LDA gives monoclinic Mg₂CdGeS₄ [Cm] a calculated band-gap energy of 0.0 eV.
MACE-MPA-0 (machine-learned potential) predicts that tetragonal Pd₅Sn₂ [P4/mmm] has a formation enthalpy of -0.5 eV atom⁻¹.
r²SCAN predicts that cubic Hf₄Zr₄Mo₃WIr₄ [P4̄3m] (+3% biaxial strain in the (001) plane, other dimensions held) has a mean distance to the closest neighbouring atom of 2.898 Å, a minimum distance from Mo to its nearest neighbors of 2.898 Å and a longest Mo bond length in the first coordination shell of 2.900 Å.
PET-OMAD-S (machine-learned potential) gives monoclinic Au₃BiS₄ [C2/m] (remark: without LO-TO splitting) a highest optical phonon frequency at Γ of 318 cm⁻¹.
HSE06+D3 predicts that rhombohedral CIN [R3m] has an a-axis lattice constant of 7.070 Å, a unit cell dimension c of 5.861 Å, a ρ of 3.002 g/cm3 and a mean distance to the closest neighbouring atom of 1.439 Å. In experiments on it, a = 6.87, c = 6.02 Å (hexagonal).
r²SCAN0 predicts that vysotskite (PdS) [P42/m] has a calculated band-gap energy of 1.7 eV. In experiments on it, the band gap is 1.6 eV.
HLE16 predicts that Y5N3O3 [Pmm2] has a calculated Eg (direct) of 3.523 eV.
LC-ωPBE predicts that triclinic MnGa₂S₂Se₂ [P1] has a G_Hill of 24.78 GPa, a Hill-averaged Young's modulus of 62.90 GPa, a largest local magnetic moment (spin contribution) of 4.473 μB, a Voigt-Reuss-Hill Poisson ratio ν_VRH of 0.269, a longitudinal sound speed in the polycrystalline material of 4.278 km s⁻¹ and a polycrystalline transverse sound velocity of 2.404 km s⁻¹.